Calculated properties

HfSn$_{3}$S$_{8}$ (Cm), Sb-for-Sn substitution (site 3 of 3), 1 in every 6 substituted
functional: r2SCAN+D3(BJ)
substitution energy: 1.1 eV

GaAl$_{3}$As$_{3}$Bi (R3m), Sn-for-Ga substitution, 1 in every 4 substituted
functional: LDA
remark: doubtful: it includes the strain energy of another functional's geometry
substitution energy: 1.2 eV

ordered PbTe$_{0.5}$S$_{0.5}$ (P4/mmm), I-for-Te substitution, 1 in every 8 substituted
functional: MACE-MPA-0 (machine-learned potential)
substitution energy: 0.2 eV

ordered Ge$_{0.3}$Si$_{0.7}$ (Cm), C-for-Ge substitution (site 2 of 2), 1 in every 9 substituted
functional: PBEsol
remark: doubtful: it includes the strain energy of another functional's geometry
substitution energy: 1.2 eV